(V_O + H) complex near the interface of a HfO2/SiO2 stack on a Si(001) substrate (model 2), 2.6 Å into the amorphous SiO2 from interface 1, the upper (001) face of Si against SiO2; r2SCAN (remark: one site in one model; the same calculation in HSE06 missed its lab check); ε(0/-1) − E_VBM, Si 0.72 eV
reaction Ir(MeCp)(chd)* → Ir(MeCp)* + chd* on Ir(211) precovered with 7.7 O per nm², 1.82 nm² cell, chd: 1,3-cyclohexadiene; harmonic transition-state theory on RPBE//rev-vdW-DF2 (remark: the barrier may be far too high, as the path may not begin at the reactant's lowest pose; any barrier to entering the layer is left out; DFT didn't follow the whole path; may be too fast, as any rise to the separated fragments isn't counted); log10 γ (reaction probability per gas-phase collision with the surface, no blocking by the layer, 300 °C) -16.1
reaction Mo((CH3)3CN)2Cl2* → Mo(CH3C(CH2)(CH3)N)((CH3)3CN)Cl2* + H* on Mo(110) precovered with 11.4 H per nm², 1.75 nm² cell; optB88-vdW//rev-vdW-DF2 (remark: the same calculation in rev-vdW-DF2 missed its lab check on clean surfaces' barriers); reaction barrier measured from the adsorbed reactant 0.85 eV; transition-state level on the energy profile, with the gas-phase reactant as zero -3.40 eV; ΔE_a,app (covered − clean), with gas-phase reference states 1.33 eV
monoclinic ZrO2 (space group P21/c), Y_Zr-Sc_Zr complex, charge -1, spin 1/2, about C1 symmetry, nucleus: Zr with 7 O at 2.06 to 2.29 Å, 4.88 Å from the atom with the most spin; HSE06 (remark: this charge is never the stable one); C_Q(⁹¹Zr) -23.2 MHz; quadrupole asymmetry parameter 0.30; spin density integrated over the atom's Voronoi cell 0.000 electrons
rhombohedral LaAlO3 (space group R-3c), C on La's site, in the growth that favours it most, with chemical potentials relative to the elements of 0 eV for C and -6.12 eV for La; r2SCAN with HSE06 band edges (remark: an unsure finite-size correction; not checked against measurements); ΔE_f(q = -3) with the Fermi energy at the VBM 17.62 eV
bare TiO2 anatase (101) surface, F atom (bonded to Xe) of intact adsorbed XeF2, coverage 0.86 per nm²; r2SCAN on r2SCAN+rVV10 geometries (remark: at best metastable, as a reacted form is lower); net Bader charge of the fluorine atom in the ground state -0.56 e
ordered Hf0.5Zr0.5O2 (space group Pc), La_Hf-Al_Hf complex, polar orthorhombic phase, Hf and Zr in alternate (001) planes, charge -2, atom: Al with 5 O at 1.83 to 2.15 Å, part of the defect; r2SCAN; net Bader charge on Al in the ground state 2.50 e
adsorbed HCOOH on Ru(0001) with preadsorbed CH3 at 5.9 per nm², 1.02 nm² cell; rev-vdW-DF2; q_ads (Bader) -0.13 e; adsorption-induced work function shift Δφ -0.01 eV; wavenumber of the stiffest harmonic adsorbate mode 2978 cm⁻¹
beta-Si3N4 (space group P63/m), As on N's site, 6h N site, charge -2, As relaxed off the site, no free-carrier scattering, averaged over directions; PBEsol (partly with r2SCAN force constants) + T-matrix and Boltzmann transport (remark: the same calculation in r2SCAN missed its lab check on dopants that give free carriers; the defect's scattering is probably a little low; may not be converged in the phonon mesh; this method makes the pure crystal's conductivity far too high); lattice heat conductivity for 1 × 10¹⁷ defects per cubic centimetre at 300 K 162 W/(m K); phonon heat conductivity for 1 × 10¹⁸ defects per cubic centimetre at 300 K 156 W/(m K); phononic thermal conductivity at 300 K with 1 × 10¹⁹ defects per cubic centimetre 118 W/(m K); κ_L at 300 K with 1 × 10²⁰ defects/cm³ 51.8 W/(m K)
aqueous conversion of [Y(HSO4)(H2O)8]²⁺ (tricapped trigonal prismatic, singlet, ligand bound by 1 sulfuryl O, protonated at sulfuryl O) to [Y(HSO4)(H2O)7]²⁺ (dodecahedral, singlet, ligand bound by 1 sulfuryl O, protonated at sulfuryl O), balanced by liquid water; ligand, in any protonation state: sulfate; PBE0-D3(BJ)/SMD//B3LYP-D4 with no outer waters (remark: not checked against measurements); ΔG° at 25 °C -20.0 kJ/mol
orthorhombic Ni2Si (space group Pnma), free-standing [100] nanowire (d = 0.64 nm), 15 atoms per repeat, as Ni10Si5; RPBE on rescaled r2SCAN geometries (remark: partly reconstructed from the ideal cut; functionals differ widely on its moments); electronic density of states at the Fermi energy, N(E_F) 0.819 states/(eV atom)
diffusion of the F interstitial or interstitialcy along the (11-21) twin boundary in WC-type TaN; RPBE (remark: not checked against measurements); [1-100] migration barrier 1.79 eV; [11-2-6] migration barrier 1.89 eV; migration barrier along the easiest direction, referenced to bulk -1.57 eV; migration barrier in the easiest direction minus the bulk's, plus the segregation energy -2.92 eV